At the r²SCAN+rVV10 level, one N2 molecule in GeSe₂ with an amorphous structure (at rest in the deepest energy well of a single cell, centered 3.5 Å from the closest atom of the undisturbed matrix, with a closest contact of 3.53 Å between N and Se) (remark: a learned potential made the glass) shows a maximum guest harmonic frequency in the frozen-host approximation of 2490 cm^-1, a 2nd highest harmonic frequency of the guest (host atoms fixed) of 90 cm^-1, a 3rd largest harmonic wavenumber of the guest species with the host immobilized of 80 cm^-1, a 4th highest guest harmonic frequency in the frozen-host approximation of 60 cm^-1 and a 5th highest guest harmonic frequency in the frozen-host approximation of 60 cm^-1.